Computed values

We ran HSE06 on SrHfO3 (strontium hafnium oxide) [R-3, No. 148] and found that its ΔEf is -3.39 eV atom⁻¹. When SrHfO3 (monoclinic) is measured, the formation enthalpy is -1783.6 kJ/mol (298 K).